Relaxed structures from a DFT study of these cases:
- the sublimation In2(C7H16NO2)2(Me)4(s) → In2(C7H16NO2)2(Me)4(g) (C7H16NO2 has SMILES COCCNCC(C)(C)[O-]); molecular crystal, hypothetical packing copied from the Al analogue
- the sublimation 1/2 In2(C7H16NO2)2(Me)4(s) → InC9H22NO2(g) (C7H16NO2 has SMILES COCCNCC(C)(C)[O-]); molecular crystal, hypothetical packing copied from the Al analogue
- solid In2(C7H16NO2)2(Me)4 (C7H16NO2 has SMILES COCCNCC(C)(C)[O-]); molecular crystal, hypothetical packing copied from the Al analogue
- gaseous In2(C7H16NO2)2(Me)4 (C7H16NO2 has SMILES COCCNCC(C)(C)[O-]); hypothetical packing copied from the Al analogue
- gaseous InC9H22NO2, the monomer of In2(C7H16NO2)2(Me)4 (C7H16NO2 has SMILES COCCNCC(C)(C)[O-]); hypothetical packing copied from the Al analogue

They can include metastable forms, forms that only their symmetry keeps from distorting, and reference structures, such as a clean host or a free molecule. Many lattices were held, and may come from another functional.

The crystal (InC9H22NO2), relaxed in rev-vdW-DF2 with the lattice free:
{"group": "P-1", "cell": {"a": 9.488, "b": 11.789, "c": 12.94, "alpha": 63.89, "beta": 84.21, "gamma": 76.17}, "sites": [["C", "2i", 0.0253, 0.2525, 0.2668], ["C", "2i", 0.0348, 0.6771, 0.1864], ["C", "2i", 0.0918, 0.0486, 0.7036], ["C", "2i", 0.095, 0.9299, 0.6813], ["C", "2i", 0.099, 0.6306, 0.7866], ["C", "2i", 0.1359, 0.5788, 0.5209], ["C", "2i", 0.1461, 0.0056, 0.8262], ["C", "2i", 0.1893, 0.1307, 0.6152], ["C", "2i", 0.2164, 0.4939, 0.9664], ["C", "2i", 0.2618, 0.0767, 0.0689], ["C", "2i", 0.3305, 0.9556, 0.4088], ["C", "2i", 0.366, 0.3728, 0.3885], ["C", "2i", 0.422, 0.7425, 0.1084], ["C", "2i", 0.4233, 0.2376, 0.7564], ["C", "2i", 0.4474, 0.7104, 0.2349], ["C", "2i", 0.4591, 0.2819, 0.3416], ["C", "2i", 0.4795, 0.2368, 0.1791], ["C", "2i", 0.4816, 0.5622, 0.3074], ["H", "2i", 0.0184, 0.8194, 0.8393], ["H", "2i", 0.0244, 0.5938, 0.5531], ["H", "2i", 0.0293, 0.2217, 0.3604], ["H", "2i", 0.0521, 0.7634, 0.1091], ["H", "2i", 0.0638, 0.9638, 0.5908], ["H", "2i", 0.0723, 0.953, 0.8917], ["H", "2i", 0.0806, 0.5468, 0.7764], ["H", "2i", 0.0827, 0.3169, 0.8014], ["H", "2i", 0.0828, 0.5906, 0.1717], ["H", "2i", 0.1291, 0.2798, 0.2303], ["H", "2i", 0.1488, 0.1633, 0.5276], ["H", "2i", 0.1497, 0.0911, 0.839], ["H", "2i", 0.183, 0.4741, 0.5576], ["H", "2i", 0.1885, 0.2166, 0.629], ["H", "2i", 0.1997, 0.4058, 0.963], ["H", "2i", 0.2007, 0.6259, 0.5496], ["H", "2i", 0.2042, 0.6511, 0.745], ["H", "2i", 0.2058, 0.0374, 0.0259], ["H", "2i", 0.2071, 0.8699, 0.6937], ["H", "2i", 0.2126, 0.4793, 0.0565], ["H", "2i", 0.2135, 0.1809, 0.0379], ["H", "2i", 0.2556, 0.3535, 0.4042], ["H", "2i", 0.256, 0.9428, 0.8419], ["H", "2i", 0.2928, 0.8766, 0.4825], ["H", "2i", 0.2981, 0.0445, 0.4216], ["H", "2i", 0.3026, 0.0759, 0.6216], ["H", "2i", 0.3227, 0.2817, 0.7878], ["H", "2i", 0.3246, 0.7125, 0.0985], ["H", "2i", 0.3248, 0.5108, 0.9302], ["H", "2i", 0.3364, 0.5207, 0.2289], ["H", "2i", 0.3768, 0.0649, 0.0439], ["H", "2i", 0.4051, 0.8476, 0.0555], ["H", "2i", 0.407, 0.2582, 0.6662], ["H", "2i", 0.4104, 0.3533, 0.4717], ["H", "2i", 0.4163, 0.7326, 0.8512], ["H", "2i", 0.4165, 0.2539, 0.1051], ["H", "2i", 0.4193, 0.4828, 0.7259], ["H", "2i", 0.428, 0.7031, 0.6739], ["H", "2i", 0.443, 0.132, 0.8085], ["H", "2i", 0.4498, 0.9296, 0.4055], ["H", "2i", 0.4645, 0.1796, 0.4031], ["H", "2i", 0.4836, 0.3057, 0.9255], ["H", "2i", 0.4956, 0.4586, 0.6031], ["H", "2i", 0.4974, 0.8681, 0.7629], ["In", "2i", 0.1378, 0.6703, 0.3334], ["In", "2i", 0.2354, 0.9743, 0.2545], ["N", "2i", 0.0114, 0.1427, 0.2456], ["N", "2i", 0.3548, 0.5101, 0.3099], ["O", "2i", 0.053, 0.8777, 0.3114], ["O", "2i", 0.1046, 0.6027, 0.9055], ["O", "2i", 0.3223, 0.7647, 0.2814], ["O", "2i", 0.3943, 0.3097, 0.2356]]}

A free molecule (18 C, 44 H, 2 In, 2 N and 4 O atoms), relaxed in rev-vdW-DF2:
70
pbc="F F F"
H -3.86 -4.336 -5.177
H -4.883 -2.916 -5.589
H -5.571 -4.269 -4.627
H 3.726 5.325 4.272
H 5.467 5.037 3.925
H 4.468 5.993 2.777
H 2.24 -1.807 -2.314
H 1.381 -3.087 -3.207
H 1.544 -3.191 -1.427
H -1.021 -0.132 -3.111
H -0.197 -1.27 -4.223
H 0.738 -0.053 -3.307
H -2.241 1.813 2.308
H -1.332 2.718 3.544
H -1.239 0.93 3.493
H 0.606 3.207 0.301
H -0.184 4.093 1.642
H -1.156 3.149 0.476
H -3.13 -4.535 -2.89
H -4.808 -4.432 -2.271
H 3.344 2.948 4.34
H 5.057 2.59 3.954
H -4.312 -2.333 -1.081
H -3.174 -3.598 -0.563
H 3.561 0.733 3.182
H 4.423 1.51 1.833
H -1.115 -3.314 -2.991
H -0.879 -3.455 -1.22
H 1.178 2.85 3.415
H 1.202 1.058 3.411
H -2.089 1.732 -1.556
H -3.613 0.793 -1.548
H -3.247 1.911 -0.21
H -1.504 -2.701 1.595
H -3.218 -2.192 1.698
H -1.977 -1.373 2.688
H 2.495 -2.471 0.826
H 2.08 -1.567 2.306
H 3.7 -1.379 1.566
H 1.589 1.976 -1.833
H 2.877 0.83 -2.296
H 3.221 2.115 -1.111
H -2.629 -1.496 -2.541
H 2.458 2.77 1.376
O -4.26 -2.959 -3.651
O 4.121 3.987 2.711
O 0.106 -1.028 -0.855
O -0.068 0.746 1.112
C -4.664 -3.664 -4.818
C 4.464 5.141 3.468
C 1.388 -2.503 -2.272
C -0.116 -0.743 -3.257
C -1.299 1.841 2.877
C -0.211 3.17 1.038
C -3.926 -3.829 -2.573
C 4.064 2.807 3.508
C 0.08 -1.726 -2.088
C -0.105 1.911 1.919
C -3.467 -2.959 -1.412
C 3.641 1.663 2.596
C -1.08 -2.744 -2.04
C 1.187 1.953 2.763
C -2.805 1.194 -0.917
C -2.177 -1.838 1.712
C 2.63 -1.517 1.354
C 2.454 1.407 -1.46
N -2.347 -2.068 -1.738
N 2.371 1.892 1.899
In -1.754 -0.414 0.12
In 1.795 0.104 0.163

A free molecule (18 C, 44 H, 2 In, 2 N and 4 O atoms), relaxed in rev-vdW-DF2:
70
pbc="F F F"
H -4.662 -3.446 -5.522
H -5.286 -4.778 -4.489
H -3.565 -4.776 -5.009
H 4.235 6.25 2.666
H 3.437 5.62 4.149
H 5.198 5.36 3.896
H 2.352 -1.797 -2.206
H 1.564 -3.151 -3.053
H 1.698 -3.167 -1.268
H -0.962 -0.301 -3.134
H -0.064 -1.447 -4.178
H 0.796 -0.151 -3.297
H -2.366 1.888 2.113
H -1.523 2.882 3.328
H -1.384 1.097 3.377
H 0.514 3.249 0.13
H -0.352 4.183 1.39
H -1.251 3.147 0.244
H -2.87 -4.797 -2.706
H -4.56 -4.748 -2.113
H 3.107 3.242 4.291
H 4.84 2.903 3.993
H -4.193 -2.553 -1.053
H -3.004 -3.726 -0.441
H 3.42 0.99 3.229
H 4.317 1.735 1.886
H -0.923 -3.474 -2.871
H -0.714 -3.527 -1.092
H 0.984 3.078 3.275
H 1.054 1.29 3.371
H -2.13 1.586 -1.704
H -3.617 0.59 -1.671
H -3.316 1.786 -0.385
H -1.464 -2.679 1.658
H -3.181 -2.176 1.754
H -1.935 -1.305 2.692
H 2.489 -2.337 1.02
H 2.076 -1.343 2.44
H 3.694 -1.2 1.686
H 2.921 0.817 -2.267
H 3.197 2.168 -1.139
H 1.592 1.951 -1.9
H -2.529 -1.717 -2.531
H 2.345 2.926 1.298
O -4.073 -3.336 -3.576
O 3.936 4.236 2.66
O 0.16 -1.045 -0.819
O -0.125 0.817 1.051
C -4.413 -4.133 -4.703
C 4.217 5.424 3.388
C 1.529 -2.526 -2.146
C -0.028 -0.876 -3.234
C -1.445 1.972 2.711
C -0.33 3.228 0.838
C -3.707 -4.118 -2.443
C 3.865 3.085 3.496
C 0.187 -1.798 -2.02
C -0.221 2.023 1.79
C -3.312 -3.156 -1.332
C 3.503 1.899 2.612
C -0.93 -2.862 -1.946
C 1.039 2.147 2.675
C -2.836 1.053 -1.049
C -2.142 -1.815 1.742
C 2.623 -1.352 1.485
C 2.459 1.424 -1.475
N -2.231 -2.231 -1.695
N 2.256 2.071 1.858
In -1.743 -0.459 0.086
In 1.784 0.186 0.192

A free molecule (9 C, 22 H, 1 In, 1 N and 2 O atoms), relaxed in rev-vdW-DF2:
35
pbc="F F F"
H 0.907 -2.122 -3.804
H 2.492 -2.649 -3.137
H 2.414 -1.27 -4.287
H -3.622 -1.261 1.695
H -3.311 -1.754 0.004
H -3.673 -0.041 0.4
H 0.104 -1.742 1.683
H -1.047 -2.761 0.766
H -1.421 -2.238 2.436
H 0 -0.054 -2.978
H 1.488 0.858 -3.379
H 1.901 1.372 -1.011
H 0.264 1.916 -1.456
H -1.129 -1.005 -1.12
H -1.634 0.671 -0.724
H 1.309 -0.362 3.757
H 2.485 -0.172 2.425
H 2.377 1.073 3.698
H -0.935 3.527 0.72
H 0.824 3.866 0.832
H -0.22 4.071 2.261
H 0.938 -0.586 -0.07
O 1.776 -0.924 -2.323
O -1.577 0.387 1.926
C 1.899 -1.781 -3.453
C -3.161 -0.952 0.746
C -0.965 -1.927 1.485
C 1.001 0.238 -2.599
C -1.676 -0.653 0.984
C 0.896 1.026 -1.304
C -1.06 -0.2 -0.365
C 1.794 0.366 3.093
C -0.048 3.459 1.365
N 0.343 0.244 -0.182
In 0.265 1.38 1.917

A free molecule (9 C, 22 H, 1 In, 1 N and 2 O atoms), relaxed in rev-vdW-DF2:
35
pbc="F F F"
H 3.555 -1.755 -2.793
H 3.22 -0.045 -3.234
H 1.899 -1.264 -3.299
H -2.427 2.725 2.707
H -0.762 2.68 3.36
H -1.837 1.252 3.513
H -1.559 3.363 0.432
H -0.37 2.362 -0.414
H 0.134 3.326 1.009
H 2.679 -2.493 -0.556
H 1.063 -2.09 -1.223
H 1.031 -1.944 1.257
H 2.406 -0.802 1.237
H 0.991 1.18 2.192
H -0.163 -0.167 2.454
H -1.652 -0.409 -3.298
H -1.949 1.199 -2.572
H -0.284 0.563 -2.684
H -1.663 -2.68 1.233
H -1.446 -3.355 -0.414
H -3.047 -2.78 0.118
H 0.997 0.641 -0.133
O 2.498 -0.592 -1.409
O -2.131 0.797 0.938
C 2.807 -0.942 -2.755
C -1.544 2.087 2.859
C -0.682 2.717 0.583
C 1.938 -1.678 -0.677
C -1.079 1.544 1.502
C 1.515 -1.143 0.676
C 0.143 0.623 1.748
C -1.336 0.289 -2.512
C -1.966 -2.591 0.18
N 0.556 -0.042 0.494
In -1.534 -0.578 -0.522
